Simulation summary

[r2SCAN] In3Zn10Au14Li (R3, #146): formation enthalpy = -0.24 eV per atom
[r2SCAN+rVV10] KAc3Te4 (P63/mmc): elastic shear modulus = 16 GPa, E = 42 GPa
[r2SCAN] Bi3Mg2Ba2 (100) (C2/m, #12) (remark: on (100), C next to Ba, H to Ba, Bi and Mg): DFT-r2SCAN energy of side-by-side CH4 dissociation products = 1.08 eV
[r2SCAN] Zr2CO (100) (Fd-3m, #227): γ_surf = 1.70 J m-2
[r2SCAN] ReCoN2 (P-6, #174): formation enthalpy = -0.04 eV per atom
[the study of a defect (r2SCAN+rVV10, against HSE06's band edges)] AlOI (Pca21, #29), nitrogen dopant on an oxygen site: energy of formation of the defect with the Fermi energy at the gap centre, in the growth limit that favours it = 0.38 eV
[r2SCAN+U with 4 eV on Mo] β′-MoO3, element: O, u: Mo 4: O vacancy formation energy E_vac at the surface = 2.29 eV
[r2SCAN] W3Ta3BaN9 (P31m, #157): formation enthalpy = -0.86 eV per atom
[r2SCAN+rVV10] PdAuTl3 (P3m1): density = 13.11 g/cc, energy relative to the most stable decomposition products = 80 meV atom⁻¹, atomisation energy per atom = 3.11 eV per atom, DOS(EF) = 0.33 per eV per atom
[r2SCAN+rVV10] Rh2CoS4 (C2/m, #12): theoretical band-gap energy = 0.00 eV
[HSE06] PtK2S (Cmcm, #63): theoretical band-gap energy = 0.68 eV
[r2SCAN] Ir2Ca3 (R-3, #148): elastic shear modulus = 21 GPa, E = 55 GPa